Computed values

When CH3NH adsorbed on the Al-terminated θ-CuAl2(001) surface is calculated with rev-vdW-DF2 (remark: this method missed its lab check), the E_form (ref. CH4(g), NH3(g), H2(g)) is -0.27 eV. We ran r2SCAN on the molybdenum vacancy on the (111) face of body-centered cubic molybdenum (larger 135-site slab cell, bulk-terminated surface) (remark: not checked against measurements; this ideal face wouldn't be stable in equilibrium; uses lower magnetic states in which it wasn't relaxed) and found that its formation energy, with the bulk as the reference state is 0.47 eV. We ran HSE06 (relaxed in HSE06) on fluorine incorporated in place of oxygen in an amorphous In-Zn-O network (In-to-Zn ratio of 1 to 1) (nearest neighbors of the original O atom: Zn (1.95 Å), In (2.07 Å), Zn (2.08 Å), In (2.14 Å), E_F = E_C, vs. ½F2 and ½O2) (remark: a learned potential made the glass; not checked against measurements; one site in one model; the ion has left its site, so it's more like an interstitial near a neutral vacancy) and found that its E_f (q = -1) is 1.61 eV. We ran HISS on fluorine incorporated in place of oxygen in an amorphous In-Zn-O network (In-to-Zn ratio of 2 to 1) (n-type limit (E_F at the CBM), ½F2 and ½O2 reservoirs, O site with pre-defect bonds to In of 2.07, 2.15, 2.23 and 2.52 Å) (remark: a learned potential made the glass; not checked against measurements; one site in one model; the ion has left its site, so it's more like an interstitial near a neutral vacancy) and found that its E_f (q = -1) is 0.31 eV. When HfNI/HfN(100) with mixed Hf/N termination is calculated with RPBE//rev-vdW-DF2 (remark: the same calculation in rev-vdW-DF2 missed its lab check; the program warned about an electronic state), the formation energy referenced to solid Hf and gas-phase HI, NH3 and H2 is -1.76 eV. We ran HISS on interstitial O in amorphous InGaZnO4 (cooling rate of 3 × 10¹² K/s) (at a site where it rests at charge 0 as a peroxide ion, with O bonded to Ga at 1.93 Å, Ga at 1.94 Å, and O bonded to In at 2.25 Å, Zn at 2.38 Å, Fermi level at the conduction band minimum, against ½O2) (remark: a learned potential made the glass; not checked against measurements, and a related check on crystals missed; a single hole may be bound too weakly; one site in one model) and found that its E_f (q = -1) is 0.14 eV. We ran HISS on interstitial F in amorphous In-Zn oxide (In:Zn = 1:2) (at a site where it rests at charge -1 as a fluoride ion, with F bonded to Zn at 1.98 Å, Zn at 2.03 Å, In at 2.22 Å, Fermi level at the conduction band minimum, against ½F2) (remark: a learned potential made the glass; not checked against measurements; one site in one model) and found that its E_f (q = -1) is -3.65 eV. We ran HSE06 on a-Ga2O3:O_i (mean over 5 sites with 4 Ga around the defect's anion, Fermi level at the conduction band minimum, against ½O2) (remark: a learned potential made the glass; not checked against measurements, and a related check on crystals missed) and found that its E_f (q = -2) is -2.17 eV.